Calculations on Zn(0001) on YF3(111) (β-YF3 structure) with r²SCAN+rVV10 (remark: this method failed a lab check: a work of adhesion's change between two substrates) yield a W$_{sep}$ of 0.38 J/m2, a min(W$_{sep}$, 2γ_metal) of 0.38 J/m2 and a Young's contact angle of 110 degrees. With r²SCAN+rVV10, we obtain for CuBSe$_{2}$ (110) covered by La$_{2}$SiO$_{5}$ (10$\bar{1}$) a W$_{sep}$ of 0.79 J/m2, a minimum interfacial distance of 1.39 Å and an interface dipole barrier of -1.04 eV. With r²SCAN+rVV10, we obtain for PbS (111) covered by CuSbS$_{2}$ (001) a W$_{sep}$ of 0.32 J/m2, a minimum interfacial distance of 3.32 Å and an interface dipole barrier of 0.18 eV. With r²SCAN+rVV10, we obtain for BaSe$_{3}$ (001) covered by CuCl (100) a W$_{sep}$ of 1.07 J/m2, a minimum interfacial distance of 2.31 Å and an interface dipole barrier of 0.64 eV.